Calculated properties

- Cu3Al4 intermetallic [R-3m, No. 166], (11-20) face, 5.6 Å slab: DFT (r2SCAN) WF 4.29 eV
- Pb3SSeTe [P21/m, No. 11], P at the Se position, 1 in every 4 substituted: optB88-vdW calculated largest eigenvalue gap in the neighborhood of the Fermi level 0.735 eV, calculated energy separation between the highest filled and lowest empty states 0.000 eV
- CaScBi2 intermetallic [R-3m, No. 166], Sb at the Bi position, 1 in every 14 substituted: r2SCAN+rVV10+SOC density of states within about 0.4 eV of the Fermi energy 0.492 states/eV per atom
- SiTe2 [P41212, No. 92]: PET-MAD-S 1.6+D3(BJ) (machine-learned potential) volume 32.5 A^3/atom
- La4Pt intermetallic [I4/m, No. 87], neutral interstitial H, cell size N_atoms = 25: DFT-PBEsol density of states within about 0.4 eV of the Fermi energy 1.221 states/eV per atom
- IrCu2Al9 intermetallic [P4/mmm, No. 123], neutral Ir vacancy, cell size N_atoms = 48: DFT-PBEsol density of states within about 0.4 eV of the Fermi energy 0.350 states/eV per atom
- In4SbTe3 [I4/mmm, No. 139]: DFT-PBEsol formation energy per atom -0.23 eV atom⁻¹
- beryllium cadmium selenide (BeCdSe2) [Pmc21, No. 26], (010) face, 20.9 Å slab: PBEsol+D3 ionization energy 5.45 eV
- Ru7Ni3 intermetallic [P-6m2, No. 187], Co at the Ru position (site 2 of 4), 14.3% Co substitution: DFT (r2SCAN) density of states within about 0.4 eV of the Fermi energy 1.088 states/eV per atom, spin polarization near the Fermi level -23.55 %, total spin magnetic moment of the cell 3.634 Bohr magnetons, highest spin magnetic moment among all atomic sites 1.732 Bohr magnetons
- chromium rhodium arsenide (CrRhAs) [P-62m, No. 189], (10-10) face, 22.1 Å slab: DFT (r2SCAN) (remark: not the ground state) total magnetic moment per atom 1.31 μB/atom
- Ca2AgBiSe4 [P2/m], neutral Bi vacancy, 32-atom cell, from the pure elements: MACE-MPA-0 (machine-learned potential) formation energy 2.10 eV
- orthorhombic BaCu2S2, neutral S vacancy (site 2 of 2), cell size N_atoms = 40: r2SCAN0 calculated largest eigenvalue gap in the neighborhood of the Fermi level 2.171 eV, calculated energy separation between the highest filled and lowest empty states 2.171 eV; vs experiment: undoped BaCu2S2 (α, Pnma): band gap = 2.3 eV
- Y2CuTe [Cmcm], (010) surface, 11.2 Å film: hybrid DFT (HSE06) WF 3.70 eV
- Zr3RuFe2 intermetallic [P4/mmm, No. 123], (101) face, 12.0 Å slab: HISS (remark: doubtful) WF 3.80 eV
- ordered GeS0.4Se0.4Te0.2 [Cm, No. 8], neutral Te antisite on the Se site (site 2 of 2), cell size N_atoms = 30: HSE12s calculated largest eigenvalue gap in the neighborhood of the Fermi level 0.340 eV, calculated energy separation between the highest filled and lowest empty states 0.340 eV
- Ba2CaBiO6 [R-3], Na substituting for Ca, 1 in 4: vdW-DF2 density of states within about 0.4 eV of the Fermi energy 0.961 states/eV per atom